DFT results

r²SCAN shifted to the HSE06 gap run on K3Cm(AsO4)2 [P21/m] finished: absorption threshold for vertical transitions at α = 1 μm⁻¹ = 5.98 eV, calculated absorption edge offset above E_g = 0.38 eV, absorption threshold for vertical transitions at α = 10 μm⁻¹ = 6.94 eV, direct contribution to the absorption coefficient at 589 nm = 0.00 per μm, maximum theoretical PV efficiency for a 0.5-micrometer-thick absorber (direct absorption only) = 0.0 %
DFT (r2SCAN) run on HfRh7As2 [I4/mmm] finished: calculated band-gap energy (incl. SOC) = 0.00 eV
DFT (r2SCAN) run on Au4InSnSb2 [I4/mmm] finished: density of states at the Fermi level with spin-orbit coupling = 0.39 per eV per atom
DFT (r2SCAN) run on CaIr2Al5 [Immm] finished: number of electrons in occupied 5d states per Ir atom = 8.3, normalized first moment of the occupied Ir 5d projected density of states about E_F = -3.24 eV, number of electrons in occupied 3p states per Al atom = 2.2, normalized first moment of the occupied Al 3p projected density of states about E_F = -3.68 eV
r²SCAN+rVV10 shifted to the HSE06 gap run on KBaNbSe4 [P21/m] finished: refractive index at 589 nm nearly normal to the ab plane = 2.53, principal refractive index at 589 nm (5° from a) = 2.64, n (E ∥ b, λ = 589 nm) = 2.66
r²SCAN+rVV10 run on Ta2NbSe2S4 [Cm] finished: bulk/shear modulus ratio = 1.68, longitudinal wave speed c_L = 3.65 km s⁻¹, sound velocity v_T (shear mode) = 2.10 km s⁻¹, mean sound velocity v_m = 2.34 km s⁻¹, Debye temperature = 253 K, amorphous limit of the lattice thermal conductivity = 0.58 W/m-K
r²SCAN+U run on Mn3CrSn2(PO4)6 [P1] finished: rigidity modulus = 38.9 GPa, Young's modulus = 107 GPa, Poisson coefficient = 0.37, density = 3.83 g/cc, bulk modulus B = 137 GPa, universal anisotropy index A^U = 0.90
DFT (r2SCAN) run on Ni12ZnSn3 [P4/mmm] finished: total spin moment M_spin with spin–orbit coupling (SOC) = 2.09 μB per formula unit
r²SCAN+rVV10 run on C18H14Cl4CuN4O10 [P-1] finished: total magnetic moment per atom = 0.0 μ_B/atom
r²SCAN+rVV10 run on CsRbNaAs [P-3m1] finished: mean atoms-in-molecules (AIM) basin volume for Cs = 42.2 Å3, mean atoms-in-molecules (AIM) basin volume for Rb = 31.9 Å3, mean atoms-in-molecules (AIM) basin volume for Na = 13.7 Å3, mean atoms-in-molecules (AIM) basin volume for As = 59.7 Å3
DFT (r2SCAN) run on Mg3Zn8Ga [R3m] finished: volume-normalised absorption cross-section of a small spherical particle in water over 400–700 nm = 5.3 μm²/μm³, volume-normalised absorption cross-section of a small spherical particle in water over 700–1350 nm = 1.5 μm²/μm³
DFT (r2SCAN) run on V5Mo2Ir [I4/mmm] finished: B_0 = 248 GPa